Simulation summary

compound & symmetry & method & calculated band-gap energy [eV] \\
\hline
hexagonal ferrous selenide & P6₃/mmc, hexagonal & revTPSS & 0.00 \\